Computed values

[r2SCAN-D4/SMD//B3LYP-D4] aqueous cleavage of the Ge-O bond of Ge(GeH3)3-OGeH3 (a cluster model of germanium's native oxide) by F⁻, 3 further explicit waters, etchant at 1 mol/L, associative path (remark: this method missed its lab check; rough, as its top isn't a saddle): largest free energy barrier at 25 °C measured from the reactants or any preceding minimum = 77.3 kJ mol⁻¹, log10 of the pseudo-first-order Eyring rate constant per bond in s⁻¹ at 25 °C and 1 mol/L etchant = -0.8
[LC-ωPBE-D3(BJ)/SMD//B3LYP-D4] aqueous cleavage of the Si-O bond of SiF-O at a bridgehead of the cage Si(OSiH2O)3SiH (a cluster model of SiO2) by H3PO4, 3 further explicit waters, etchant at 1 mol/L, associative path (remark: this method missed its lab check): largest free energy barrier at 25 °C measured from the reactants or any preceding minimum = 58.7 kJ mol⁻¹, log10 of the pseudo-first-order Eyring rate constant per bond in s⁻¹ at 25 °C and 1 mol/L etchant = 2.5
[DLPNO-CCSD(T)/CBS//B3LYP-D4 plus ωB97M-V/SMD solvation] NH3-mediated water attack that cleaves the Si–C bond of Si(OH)F2-CH3 (a molecular model of a low-κ organosilicate) in aqueous solution, 3 further explicit waters, etchant at 1 mol/L, associative path (remark: this method missed its lab check): largest free energy barrier at 25 °C measured from the reactants or any preceding minimum = 158.9 kJ mol⁻¹, log10 of the pseudo-first-order Eyring rate constant per bond in s⁻¹ at 25 °C and 1 mol/L etchant = -15.0
[ωB97M-V/SMD//B3LYP-D4] the aqueous cleavage of the Ti-O bond of Ti(OH)3-OTi(OH)3 (a cluster model of TiO2) by acid hydrolysis with H3O⁺, 1 further explicit water, etchant at 1 mol/L, hydrolysis (remark: this method missed its lab check; the metal has fewer neighbors than in many solids, so may react far more easily than its film; the metal may hold too few waters; with so few waters the barrier may be far off; ωB97M-V's barriers on metals are below measured ones; forms with a further bridge, which can be much lower, were left out): largest free energy barrier at 25 °C measured from the reactants or any preceding minimum = 51.7 kJ mol⁻¹, log10 of the pseudo-first-order Eyring rate constant per bond in s⁻¹ at 25 °C and 1 mol/L etchant = 3.7
[r2SCAN-D4/SMD//B3LYP-D4] hydrolysis of the Si–C bond of Si(OSiH3)2(OH)-CH3 (a low-k organosilicate cluster model) in aqueous solution, 3 further explicit waters, in pure water, an alternative to the lowest path found, dissociative path (remark: this method missed its lab check; rough, as a constrained structure stands in for a saddle): largest free energy barrier at 25 °C measured from the reactants or any preceding minimum = 187.4 kJ mol⁻¹
[ωB97M-V/C-PCM//B3LYP-D4] the aqueous cleavage of the Si-N bond of Si(CH3)(NH2)2-NHSiH3 (a cluster model of SiCN) by HF with H3PO4, 3 further explicit waters, etchant at 1 mol/L, its parts already together, an alternative to the lowest path found, associative path (remark: this method missed its lab check; ωB97M-V's Si-N barriers are far below those from measured etch rates): largest free energy barrier at 25 °C measured from the reactants or any preceding minimum = 53.2 kJ mol⁻¹
[r2SCAN-D4/SMD//B3LYP-D4] the aqueous cleavage of the Si-O bond of Si(OH)3-OGe(OH)3 (a cluster model of SiGe's oxide) by water (helped by NH3), 3 further explicit waters, etchant at 1 mol/L, associative path (remark: this method missed its lab check): largest free energy barrier at 25 °C measured from the reactants or any preceding minimum = 57.7 kJ mol⁻¹, log10 of the pseudo-first-order Eyring rate constant per bond in s⁻¹ at 25 °C and 1 mol/L etchant = 2.7
[LC-ωPBE-D3(BJ)/SMD//B3LYP-D4] HF attack with H3O⁺ on the Ge-Ge bond of GeH(OH)2-GeH3 in aqueous solution (germanium cluster model), 3 further explicit waters, etchant at 1 mol/L, its parts already together, associative path (remark: this method missed its lab check; ωB97M-V's barriers for Ge and SiGe are far above those from measured etch rates): Gibbs free energy barrier at 25 °C (largest rise from the reactants or any preceding minimum, including off-path minima) = 176.8 kJ mol⁻¹, log10 of the per-bond transition state theory rate in s⁻¹ at 25 °C with 1 M preformed etchant complex = -18.2